{"compound": "H grain boundary diffusion along the Σ9 (221)[1-10] symmetric tilt boundary in fcc Ir", "method": "RPBE", "remark": "the same calculation in r2SCAN missed its lab check", "diffusion barrier of interstitial H along [1-10] [eV]": 0.17, "diffusion barrier of interstitial H along [11-4] [eV]": 0.86}
{"compound": "H diffusion along the (20-21)[1-210] symmetric tilt grain boundary in hcp Ru", "method": "r2SCAN", "remark": "this method missed its lab check", "diffusion barrier of interstitial H along [1-210] [eV]": 0.10, "diffusion barrier of interstitial H along [10-1-4] [eV]": 0.87}